Simulation summary

| formula | symmetry | system | functional | remark | result |
|---|---|---|---|---|---|
| AlPd6Te | P4/mmm | on the lattice of ScPd6Te | PBEsol | - | density of states within about 0.2 eV of the Fermi level 0.624 states/eV per atom; shear modulus (Hill average) 43.81 GPa; Young's modulus (Hill average) 119.5 GPa; elastic constant C11 192.7 GPa; elastic constant C12 124.7 GPa; elastic constant C13 123.4 GPa |
| C15H26O3S | P1 | at p = 0.5 GPa | rVV10 | - | theoretical band gap 4.20 eV |
| HfTi2Zn2Al2 | C2/m | +0.75% (001) biaxial strain | HSE06 | - | theoretical band gap 0.00 eV |
| SbNS2Cl6 | Immm | - | G0W0+BSE | - | binding energy of the lowest direct exciton 2.211 eV; energy of the lowest bright exciton 4.008 eV |
| Au2AlGaO4 | R-3m | - | HSE06 | - | formation energy -1.55 eV per atom |
| La2AsBi | P4/mmm | - | BLYP | - | elastic constant C33 111.0 GPa; elastic constant C44 23.58 GPa; Poisson's ratio (Hill average) 0.239; longitudinal speed of sound in a polycrystal 3.718 km/s; transverse speed of sound in a polycrystal 2.177 km/s; elastic Debye temperature 219.0 K |
| Na2LaSbTe3S | Pm | - | AM05 | doubtful: it includes the strain energy of another functional's geometry | formation energy -1.00 eV per atom |
| Mo2Cr3C2 | C2/m | - | SevenNet-l3i5 (machine-learned potential) | - | shear modulus (Hill average) 108.6 GPa; Young's modulus (Hill average) 290.5 GPa; Poisson's ratio (Hill average) 0.337; longitudinal speed of sound in a polycrystal 7.270 km/s; transverse speed of sound in a polycrystal 3.606 km/s; elastic Debye temperature 549.2 K |
| NbRu2Zn | Fm-3m | using the WRu2Zn cell parameters | HSEsol | - | bulk modulus 296 GPa |
| Cu4CdSi2S7 | C2 | - | MACE-MPA-0 (machine-learned potential) | - | formation energy -0.49 eV per atom |
| Ga5N2P2As | C2221 | - | GLLB-SC | - | hole mass (harmonic mean over directions) 0.223 m_e |
| Sr3Ru2O7 | I4/mmm | +3.6% shear strain between [110] and [001] | r2SCAN | - | density of states within about 0.4 eV of the Fermi level 0.258 states/eV per atom; spin polarisation near the Fermi level -82.50 %; largest spin moment on one atom 1.251 μB; energy relative to the unstrained cell 3.563 meV/atom; shear stress 2.414 GPa |
| In3Ga4P4As3 | R3m | - | SevenNet-l3i5 (machine-learned potential) | - | elastic constant C44 29.21 GPa; Poisson's ratio (Hill average) 0.264; Vickers hardness (empirical estimate) 4.889 GPa; longitudinal speed of sound in a polycrystal 4.630 km/s; transverse speed of sound in a polycrystal 2.622 km/s; elastic Debye temperature 298.9 K |
| FeIr3Ni2 | Cmmm | using the FeCo3Ni2 cell parameters | r2SCAN | - | bulk modulus 528 GPa |
| Zr4TaGe3 | I4/mcm | - | PET-OMat-S (machine-learned potential) | - | formation energy -0.72 eV per atom |
| Y2NiPdSn | Imm2 | - | PET-OMat-S (machine-learned potential) | - | bulk modulus 88 GPa |
| Ga5Sb2AsTe3 | Pmm2 | - | PET-OMAD-S (machine-learned potential) | - | bulk modulus 36 GPa |
| CAsF5N2OSe2 | P21/c | - | N12 | doubtful | hole mass (harmonic mean over directions) 7.851 m_e |
| ordered Pd4Te0.5S0.5 | P-4 | - | PBEsol | - | volume 15.5 Å³ per atom |
| ordered Hf0.25Zr0.75P | P-6m2 | - | r2SCAN | - | density of states within about 0.4 eV of the Fermi level 0.298 states/eV per atom; energy relative to the P3m1 order 0.020 meV/atom |
| KRb3Li4Te4 | Pmm2 | - | GW (G₀W₀@r²SCAN) | - | theoretical band gap 3.82 eV |
| TiSi2-type RuAl2 | - | - | sX-LDA | - | theoretical smallest direct gap 1.408 eV |
| Y6FeO12 | R-3 | - | r2SCAN | - | density of states within about 0.4 eV of the Fermi level 0.384 states/eV per atom; spin polarisation near the Fermi level -47.99 % |
| Au4NiCd | P4/mmm | - | MACE-MPA-0 (machine-learned potential) | - | shear modulus (Hill average) 21.00 GPa; Young's modulus (Hill average) 59.45 GPa; elastic constant C11 124.2 GPa; elastic constant C12 107.4 GPa; elastic constant C13 116.3 GPa; elastic constant C33 137.5 GPa |